Cl⁺ fragment ion production via e⁻ + Hf(GeH3)Cl3 → Hf(GeH3)Cl2 + Cl⁺ + 2e⁻ in the gas phase by ωB97M-V//ωB97X-D3(BJ) (remark: not checked against measurements) => reaction threshold energy from thermochemistry at 0 K 18.40 eV
gas-phase dissociative ionization e⁻ + SiMeI → SiMe + I⁺ + 2 e⁻ by B2GP-PLYP-D3(BJ)//ωB97X-D3(BJ) (remark: not checked against measurements) => reaction threshold energy from thermochemistry at 0 K 13.33 eV